First-principles data

G0W0@ωB97X-D3(BJ)//ωB97X-D3(BJ) gives gaseous SiCl2(AsH3) (name: (arsine)dichlorosilicon) an EB of occupied level 1 (numbered from the HOMO, degenerate levels grouped) of 8.8 eV, an EB of occupied level 2 (numbered from the HOMO, degenerate levels grouped) of 10.9 eV, an EB of occupied level 3 (numbered from the HOMO, degenerate levels grouped) of 11.0 eV, an EB of occupied level 4 (numbered from the HOMO, degenerate levels grouped) of 11.5 eV, an EB of occupied level 5 (numbered from the HOMO, degenerate levels grouped) of 12.3 eV and an EB of occupied level 6 (numbered from the HOMO, degenerate levels grouped) of 13.1 eV.
G0W0@ωB97X-D3(BJ)//ωB97X-D3(BJ) gives gaseous Si(vinyl)Cl3 (name: trichloro(vinyl)silane) an EB of occupied level 1 (numbered from the HOMO, degenerate levels grouped) of 11.0 eV, an EB of occupied level 2 (numbered from the HOMO, degenerate levels grouped) of 11.8 eV, an EB of occupied level 3 (numbered from the HOMO, degenerate levels grouped) of 11.8 eV, an EB of occupied level 4 (numbered from the HOMO, degenerate levels grouped) of 12.2 eV, an EB of occupied level 5 (numbered from the HOMO, degenerate levels grouped) of 12.9 eV and an EB of occupied level 6 (numbered from the HOMO, degenerate levels grouped) of 13.5 eV.
G0W0@ωB97X-D3(BJ)//ωB97X-D3(BJ) gives gaseous Si(OH)(OMe)3 (name: hydroxytrimethoxysilane) an EB of occupied level 1 (numbered from the HOMO, degenerate levels grouped) of 11.0 eV, an EB of occupied level 2 (numbered from the HOMO, degenerate levels grouped) of 11.4 eV, an EB of occupied level 3 (numbered from the HOMO, degenerate levels grouped) of 11.8 eV, an EB of occupied level 4 (numbered from the HOMO, degenerate levels grouped) of 12.4 eV, an EB of occupied level 5 (numbered from the HOMO, degenerate levels grouped) of 12.8 eV and an EB of occupied level 6 (numbered from the HOMO, degenerate levels grouped) of 13.6 eV.
G0W0@ωB97X-D3(BJ)//ωB97X-D3(BJ) gives gaseous 1,2,4,5-C6H2F4 (name: 1,2,4,5-tetrafluorobenzene) an EB of occupied level 1 (numbered from the HOMO, degenerate levels grouped) of 9.6 eV, an EB of occupied level 2 (numbered from the HOMO, degenerate levels grouped) of 10.3 eV, an EB of occupied level 3 (numbered from the HOMO, degenerate levels grouped) of 13.0 eV, an EB of occupied level 4 (numbered from the HOMO, degenerate levels grouped) of 14.0 eV, an EB of occupied level 5 (numbered from the HOMO, degenerate levels grouped) of 14.1 eV and an EB of occupied level 6 (numbered from the HOMO, degenerate levels grouped) of 15.0 eV.
G0W0@ωB97X-D3(BJ)//ωB97X-D3(BJ) predicts that gaseous HfClBr (name: bromochlorohafnium) (remark: not checked against measurements; spin-contaminated) has an EB of occupied level 1 (numbered from the HOMO, degenerate levels grouped) of 7.9 eV, an EB of occupied level 2 (numbered from the HOMO, degenerate levels grouped) of 11.3 eV, an EB of occupied level 3 (numbered from the HOMO, degenerate levels grouped) of 11.8 eV, an EB of occupied level 4 (numbered from the HOMO, degenerate levels grouped) of 12.4 eV, an EB of occupied level 5 (numbered from the HOMO, degenerate levels grouped) of 13.7 eV and an EB of occupied level 6 (numbered from the HOMO, degenerate levels grouped) of 23.6 eV.
G0W0@ωB97X-D3(BJ)//ωB97X-D3(BJ) gives gaseous Ge(OH) (name: hydroxogermanium) (remark: not checked against measurements) an EB of occupied level 1 (numbered from the HOMO, degenerate levels grouped) of 7.1 eV, an EB of occupied level 2 (numbered from the HOMO, degenerate levels grouped) of 11.3 eV, an EB of occupied level 3 (numbered from the HOMO, degenerate levels grouped) of 11.9 eV, an EB of occupied level 4 (numbered from the HOMO, degenerate levels grouped) of 12.3 eV, an EB of occupied level 5 (numbered from the HOMO, degenerate levels grouped) of 14.2 eV and an EB of occupied level 6 (numbered from the HOMO, degenerate levels grouped) of 14.8 eV.
G0W0@ωB97X-D3(BJ)//ωB97X-D3(BJ) gives gaseous Ru(Me-amd) (name: (N,N'-dimethylacetamidinato)ruthenium) (remark: not checked against measurements; a ground state's spin is unsure) an EB of occupied level 1 (numbered from the HOMO, degenerate levels grouped) of 6.5 eV, an EB of occupied level 2 (numbered from the HOMO, degenerate levels grouped) of 6.6 eV, an EB of occupied level 3 (numbered from the HOMO, degenerate levels grouped) of 7.1 eV, an EB of occupied level 4 (numbered from the HOMO, degenerate levels grouped) of 7.3 eV, an EB of occupied level 5 (numbered from the HOMO, degenerate levels grouped) of 7.8 eV and an EB of occupied level 6 (numbered from the HOMO, degenerate levels grouped) of 8.1 eV.
G0W0@ωB97X-D3(BJ)//ωB97X-D3(BJ) gives gaseous Se(NH2) (name: amidoselenium) (remark: not checked against measurements) an EB of occupied level 1 (numbered from the HOMO, degenerate levels grouped) of 8.7 eV, an EB of occupied level 2 (numbered from the HOMO, degenerate levels grouped) of 8.8 eV, an EB of occupied level 3 (numbered from the HOMO, degenerate levels grouped) of 9.1 eV, an EB of occupied level 4 (numbered from the HOMO, degenerate levels grouped) of 11.2 eV, an EB of occupied level 5 (numbered from the HOMO, degenerate levels grouped) of 12.6 eV and an EB of occupied level 6 (numbered from the HOMO, degenerate levels grouped) of 14.2 eV.
G0W0@ωB97X-D3(BJ)//ωB97X-D3(BJ) gives gaseous PbS2 (name: lead disulfide) an EB of occupied level 1 (numbered from the HOMO, degenerate levels grouped) of 9.5 eV.
G0W0@ωB97X-D3(BJ)//ωB97X-D3(BJ) gives gaseous Rh(PF3)4 (name: tetrakis(trifluorophosphine)rhodium) (remark: not checked against measurements) an EB of occupied level 1 (numbered from the HOMO, degenerate levels grouped) of 8.0 eV, an EB of occupied level 2 (numbered from the HOMO, degenerate levels grouped) of 9.3 eV, an EB of occupied level 3 (numbered from the HOMO, degenerate levels grouped) of 9.6 eV, an EB of occupied level 4 (numbered from the HOMO, degenerate levels grouped) of 9.9 eV, an EB of occupied level 5 (numbered from the HOMO, degenerate levels grouped) of 10.4 eV and an EB of occupied level 6 (numbered from the HOMO, degenerate levels grouped) of 11.5 eV.
G0W0@ωB97X-D3(BJ)//ωB97X-D3(BJ) predicts that gaseous CFClBrI (name: bromochlorofluoroiodomethane) has an EB of occupied level 1 (numbered from the HOMO, degenerate levels grouped) of 10.1 eV, an EB of occupied level 2 (numbered from the HOMO, degenerate levels grouped) of 10.4 eV, an EB of occupied level 3 (numbered from the HOMO, degenerate levels grouped) of 11.4 eV, an EB of occupied level 4 (numbered from the HOMO, degenerate levels grouped) of 11.9 eV, an EB of occupied level 5 (numbered from the HOMO, degenerate levels grouped) of 12.8 eV and an EB of occupied level 6 (numbered from the HOMO, degenerate levels grouped) of 14.0 eV.
G0W0@ωB97X-D3(BJ)//ωB97X-D3(BJ) gives gaseous H3PO4 (name: phosphoric acid) an EB of occupied level 1 (numbered from the HOMO, degenerate levels grouped) of 11.7 eV, an EB of occupied level 2 (numbered from the HOMO, degenerate levels grouped) of 13.2 eV, an EB of occupied level 3 (numbered from the HOMO, degenerate levels grouped) of 13.8 eV, an EB of occupied level 4 (numbered from the HOMO, degenerate levels grouped) of 14.3 eV, an EB of occupied level 5 (numbered from the HOMO, degenerate levels grouped) of 15.8 eV and an EB of occupied level 6 (numbered from the HOMO, degenerate levels grouped) of 16.9 eV.